[ωB97M-V//ωB97X-D3(BJ)] gas-phase oxidative addition Mo(CH2CHCH2)Cp(CO) + H2 → MoH2(CH2CHCH2)Cp(CO) (remark: this method missed its lab check on transition metals' reaction enthalpies): H(products) − H(reactants) at 298 K = -91.1 kJ mol⁻¹, reaction Gibbs energy ΔrG at 100 °C and 1 bar = -42.6 kJ mol⁻¹, reaction Gibbs energy ΔrG at 200 °C and 1 bar = -29.1 kJ mol⁻¹, reaction Gibbs energy ΔrG at 300 °C and 1 bar = -15.4 kJ mol⁻¹, reaction Gibbs energy ΔrG at 400 °C and 1 bar = -1.6 kJ mol⁻¹
[transition-state theory on CCSD(T)//ωB97M-V] gas-phase reaction Li(OiPr) → LiH + Me2CO (remark: not checked against measurements; the saddle lies below the separated products): log10 of the high-pressure-limit rate constant in s⁻¹ at 200 °C = -4.2, log10 of the high-pressure-limit rate constant in s⁻¹ at 300 °C = -0.4, log10 of the high-pressure-limit rate constant in s⁻¹ at 400 °C = 2.2
[r²SCAN] amorphous indium gallium zinc oxide with an atomic ratio of In:Ga:Zn = 4:2:3, Zn atom (bonded to 5 O; to 4 O without the defect; 3.36 Å from the defect) at an O vacancy holding one H (charge +1; as H on metal; the missing O was bonded to 1 In, 1 Ga and 2 Zn; nearest metals Zn at 1.8 Å, Zn at 2.1 Å, In at 2.5 Å, Ga at 2.9 Å and Zn at 3.4 Å) (remark: not checked against measurements; a learned potential made the glass; without the cell's charged background, about 0.2 eV higher per unit of positive charge; with the core hole its sign may differ): initial-state Zn 1s core-level binding energy shift relative to the Zn average in the defect-free film = 0.22 eV, Zn 1s binding energy shift in the initial-state approximation, relative to the same atom without the defect = -0.17 eV
[HSE06 on r²SCAN geometries] amorphous indium gallium zinc oxide with an atomic ratio of In:Ga:Zn = 1:3:6, Ga atom (bonded to 4 O; 2.91 Å from the defect) at interstitial H (charge +1; as a hydroxyl; nearest metals Ga at 2.3 Å, Zn at 2.5 Å, In at 2.6 Å, In at 2.9 Å and Ga at 2.9 Å) (remark: such values missed their lab check; a learned potential made the glass): ⁷¹Ga quadrupole coupling constant (C_Q) = -22.8 MHz
[r²SCAN] GaN (P63mc) with Cd on 2.08% of the Ga sites (9.2×10²⁰ cm⁻³), periodic array of neutral dopants, at the undoped r2SCAN lattice, no spin-orbit coupling (remark: not checked against measurements): Cd share of the CB edge = 1.1 %, minority-minus-majority spin splitting of the conduction band minimum (CBM) = 0.009 eV
[HSE] wurtzite AlN in P63mc, O on N's site next to a vacancy of N, in its lowest form at each charge (remark: it may have changed its form; not checked against measurements): ΔE_form (+2% biaxial strain, (001) plane, q = 0) = -155 meV
[GGA-PBEsol] oxygen-deficient wurtzite Zn0.67Mg0.33O (6.25% of O sites vacant, no charge compensation), no applied stress, one SQS realization with cell contents Zn32Mg16O45, uniformly poled (one domain) (remark: not checked against measurements): piezoelectric stress constant e33 = 1.31 C m⁻², piezoelectric stress constant e31 = -0.53 C m⁻², piezoelectric stress constant e15 = -0.36 C m⁻², effective thin-film piezoelectric coefficient e31,f = -1.22 C m⁻²
[PBE0-D3(BJ)//ωB97X-D3(BJ)] dissociative electron capture by gaseous FeOBr2 to give FeBr2 + O⁻ (remark: not checked against measurements): thermodynamic threshold (T = 0 K) = 0.84 eV
[CCSD(T)//ωB97X-D3(BJ)] gas-phase dissociative ionization e⁻ + AuMe(CO) → Au(CO) + CH3⁺ + 2 e⁻ (remark: not checked against measurements): thermodynamic threshold (T = 0 K) = 13.29 eV
[r²SCAN] wurtzite GaN in P63mc, Li on Ga's site next to interstitial Li, charge -1, Cs symmetry, local vibrational mode: the 9th highest of 9 found about its light atoms, in a phonon gap (remark: its lab check passed, but had no case like this; further local modes may be missing): harmonic wavenumber = 359 cm⁻¹, harmonic wavenumber (⁶Li in place of ⁷Li at both of the defect's Li) = 368 cm-1
[HSE06 ΔSCF on r²SCAN geometries] underdense amorphous InGaZnO4 of density 5.24 g/cm³, undefected host, quenched structure no. 6 (remark: such values missed their lab check; a learned potential made the glass): change in the average core-level separation Eb(O 1s) − Eb(In 3d) compared with the In2O3 crystal = 0.17 eV, avg. O 1s − Ga 2p BE separation shift (sample minus β-Ga2O3 crystal) = -0.20 eV, change in the average core-level separation Eb(O 1s) − Eb(Zn 2p) compared with the ZnO crystal = -0.38 eV
[r²SCAN+rVV10] 180° domain wall on (010) in polar orthorhombic (Pca21) ZrO2, with the tetragonal pattern reversed and the polar layers shifted by half a cell, strained across the polar axis by +3% along a and 0% along b (remark: not checked against measurements): computed bandgap (of a single domain, on the supercell's k-mesh) = 4.37 eV, computed bandgap (with the walls, on the supercell's k-mesh) = 4.18 eV, valence band edge relative to the single-domain value = 0.08 eV, conduction band offset relative to a single domain = -0.10 eV
[PBEsol + non-self-consistent spin-orbit coupling on rescaled r²SCAN geometries] tantalum monophosphide in I4_1md, self-supporting film (orientation (112), thickness 1.09 nm), 10-atomic-layer slab, asymmetrically terminated, topmost layer Ta, 300 K, J ∥ [11-1] (remark: not checked against measurements; functionals differ widely on its moments): width-normalized ballistic conductance at ΔEF = -0.2 eV = 3.25 G₀/nm, width-normalized ballistic conductance at ΔEF = -0.1 eV = 3.17 G₀/nm, width-normalized ballistic conductance at ΔEF = +0.1 eV = 2.53 G₀/nm, width-normalized ballistic conductance at ΔEF = +0.2 eV = 2.59 G₀/nm
[GGA-PBEsol] elemental silicon in Fd-3m, ordered substitutional alloy with In occupying 1/16 of the Si sites, charge-neutral Si15In cell with F-43m symmetry, under [111] uniaxial tensile stress, remaining stresses zero: true stress at 15% tensile strain = 16.3 GPa, true stress at 17.5% tensile strain = 16.7 GPa, true stress at 20% tensile strain = 16.6 GPa, true stress at 22.5% tensile strain = 14.5 GPa
[r²SCAN] interstitially dissolved F at the (110) twin boundary in NiSi of MnP type, most energetically favourable site, 1 impurity atom per 0.68 nm²: distance from the F solute to the nearest Si atom = 1.73 Å, Bader charge of the F solute = -0.98 e, atomic volume of the F solute (Voronoi) = 12.9 Å^3
[r²SCAN-D4//ωB97X-D3(BJ)] electron-induced cleavage of a free In(NH2)2 molecule into neutral In(NH2), the NH2⁺ fragment ion and 2 outgoing electrons (remark: not checked against measurements): thermodynamic threshold (T = 0 K) = 12.33 eV
[LAK on r²SCAN geometries] amorphous In-Ga-Zn oxide (In:Ga:Zn = 1:2:1), O atom (bonded to 1 In and 2 Ga; 3.47 Å from the defect) at interstitial H (charge -1; as a hydroxyl; nearest metals Zn at 2.5 Å, Zn at 2.5 Å, Zn at 2.5 Å, Ga at 3.2 Å and Ga at 3.2 Å) (remark: such values missed their lab check; a learned potential made the glass; metals trap two of the electrons, and in HSE06 such forms are almost never as stable as charge +1; includes a lasting rearrangement of the glass): nuclear quadrupole coupling constant C_Q of ¹⁷O = 5.48 MHz
[B2GP-PLYP-D3(BJ)//ωB97X-D3(BJ)] gaseous OsCl4, name: osmium tetrachloride (remark: a ground state's spin is unsure): Eel(S = 0) − Eel(S = 2) = -0.04 eV, ΔE_elec(triplet − quintet) = 0.20 eV
[LAK on r²SCAN geometries] amorphous indium gallium zinc oxide with an atomic ratio of In:Ga:Zn = 2:1:2, O atom (bonded to 1 In and 3 Zn; 3.14 Å from the defect) at interstitial H (charge -1; as H on metal; nearest metals Zn at 1.7 Å, In at 1.8 Å, In at 2.4 Å, In at 3.1 Å and Zn at 3.6 Å) (remark: such values missed their lab check; a learned potential made the glass; usually not the lowest form at this charge; the sign means little, as η is near 1): nuclear quadrupole coupling constant C_Q of ¹⁷O = 2.44 MHz
[r²SCAN ΔSCF on r²SCAN+rVV10 geometries] clean Ir(111) surface, C atom (bonded to 2 O and C) of intact adsorbed EtCOOH, adsorption density 0.98 nm⁻² (remark: not checked against measurements): C 1s binding energy plus adsorbate-free surface work function, minus the 1s binding energy of C bonded to 2 O and C in gaseous propionic acid = -1.79 eV, initial-state part of the C 1s shift (relative to C bonded to 2 O and C in gaseous EtCOOH, after adding the adsorbate-free surface's work function) = 1.91 eV, final-state (screening) part of the C 1s shift (relative to C bonded to 2 O and C in gaseous EtCOOH, after adding the adsorbate-free surface's work function) = -3.70 eV
[HISS] alpha-aluminium oxide in R-3c, Ir_i, N↑ − N↓ equivalent to 0 μB at q = +1 and 1 μB at q = 0 (remark: one charge is never the lowest (negative U); such barriers missed their lab check, and real ones can be far lower): classical activation energy for electron capture at charge +1, from the CC diagram = 0.13 eV, Eb (Marcus), electron capture, q = +1 = 0.10 eV, Marcus activation energy for hole capture by the defect in charge state 0 = 1.80 eV
[RPBE//r²SCAN+rVV10] Ru(0001) slab with a (2×2) O_hcp adlayer at ¼ ML and 15.9 added F adatoms per nm², reaction 1/2 F2(g) → F(surface), 1.01 nm² supercell (remark: r2SCAN+rVV10 missed its lab check; a rebuilt layer, which a real surface needn't reach): integral reaction energy at this coverage, averaged from zero coverage = -2.09 eV, ΔEr averaged over the coverage interval starting at 11.9 nm⁻² and ending at this coverage = -1.51 eV
[r²SCAN+rVV10//rev-vdW-DF2] CH3C* + O* → CH2C* + OH* step on the (0001) surface of Co (remark: not checked against measurements): energy change of the surface reaction, each species adsorbed on its own = 0.16 eV
[B2GP-PLYP-D3(BJ)//ωB97X-D3(BJ)] removal of OH from gaseous Sb(OH)3 to leave Sb(OH)2 (remark: not checked against measurements): bond strength (BDE, 0 K) = 3.82 eV
[harmonic transition-state theory on RPBE//rev-vdW-DF2] *SiBr3N(CH3)2 → *N(CH3)2 + *SiBr3 on the Si-terminated (10-12) facet of TaSi2: log10 of the reverse reaction rate per site in s⁻¹ at unit coverages and 300 °C = -3.8, reactive sticking coefficient at 300 °C (log10) = -20.7
[ωB97M-V//ωB97X-D3(BJ)] gas-phase dissociative ionization e⁻ + RhCp(CO) → Rh(CO)⁺ + Cp + 2 e⁻ (remark: not checked against measurements; unsure, as CCSD(T) disagrees; a ground state's spin is unsure): thermodynamic threshold (T = 0 K) = 10.52 eV
[r²SCAN] O vacancy close to the Si(001)/HfO2 interface, 1.1 Å into the amorphous HfO2 from interface 1, the upper (001) face of Si against HfO2, total charge +1, reaction: H in the O vacancy → the vacancy + H on a nearby anion (remark: one path at one site in one model; the products have a lower arrangement; only H's modes are counted; not checked against measurements): zero-point energy of the transition state minus that of the reactant state, with hydrogen = -0.060 eV, forward-barrier shift from zero-point motion with deuterium = -0.042 eV, zero-point shift of the backward barrier, protium = -0.170 eV, change in reverse barrier height due to zero-point energy, D case = -0.120 eV, ΔZPE of reaction for H = 0.110 eV, zero-point energy correction to the reaction energy, with deuterium = 0.078 eV
[HSE] Cu on Mo's site in free-standing monolayer 2H-MoTe2 (remark: the spin is unsure; such sites, shapes and spins missed their lab check): M_tot (spin only, q = +2) = 3 Bohr magnetons, M_tot (spin only, q = +1) = 4 Bohr magnetons
[TASK on r²SCAN geometries] H-doped ZnO (P63mc, 2.78% of O sites substituted, 1.2×10²¹ cm⁻³), ordered doping, neutral 3m-symmetry centers, lattice parameters constrained to undoped r2SCAN values, excluding spin-orbit coupling (remark: not checked against measurements; another form is close in energy, and other methods may prefer it): electron–dopant scattering potential (rms matrix element × cell volume) for states 0.60 Å⁻¹ apart and 1.05 eV from the band edge = 160 eV Å³
[r²SCAN on r²SCAN+rVV10 geometries] Pca2_1 Hf0.5Zr0.5O2 (010) slab in vacuum (2 cation layers), polar c axis, layer-by-layer Hf/Zr ordering, 2 adsorbed H2O per face per 27 Å² surface unit cell (remark: not checked against measurements; sensitive to the arrangement of H): vacuum-level difference ΔE_vac between the two sides (absolute value) = 0.00 eV
[r²SCAN+rVV10 with HSE06 band edges] α-arsenic(III) telluride, H_Te, at the 4i position with 3 As nearest neighbours at 2.80 Å on average (remark: a lower state may be missing; a further charge may be stable; this method missed its lab check): maximum stable charge state = 1 e, lowest stable defect charge state = -1 e
[ωB97X-D3(BJ)] the gas-phase ligand exchange In(CH3)3 + Al(C2H5)3 → In(C2H5)(CH3)2 + Al(C2H5)2(CH3): length of the reacting In–C bond in the first reactant = 2.15 Å, Mayer bond order of the reacting In-C bond in the first reactant = 1.03, In Hirshfeld charge (first reactant) = 0.60 e, bond distance d(Al–C) (reactant 2, reacting bond) = 1.96 Å, Al–C Mayer bond order in the second reactant (reacting bond) = 1.03, Al Hirshfeld charge (reactant 2) = 0.57 e